According to DFT-LDA, WIrO4 (space group Cmmm) has an atomic volume of 10.8 Å³ per atom.